[ωB97M-V/SMD//B3LYP-D4] the first transition state in the aqueous cleavage of the Ga-N bond of Ga(OH)F(H2O)-NHGa(OH)2(H2O) (a cluster model of GaN) by H2O2 (keeping its O-O bond), 3 further explicit waters, etchant at 1 mol/L, a path on which the metal first binds the new group; at this point: Ga-O forms and H transfer: bond order (Wiberg) of the Ga–N linkage to the departing fragment = 0.52, IAO partial charge of the central Ga = 1.36 e, net atomic charge of the leaving N from IAO population analysis = -0.96 e, Ga-O Wiberg bond order (forming bond) = 0.30